DFT results

Crystal & Case & Functional & Remark & Isotropic H-1 hyperfine coupling constant of the atom with the largest spin density, charge state 0 [MHz] \\
\hline
interstitial H near the interface of nitrided SiO2 on 4H-SiC(11-20) & 5.3 Å into the 4H-SiC from interface 2, bonded to 1 C + 1 Si at charge +1, bonded to 4 Si at charge -1 & HSE06 & one site in one model; this method missed its lab check & 1057.1 \\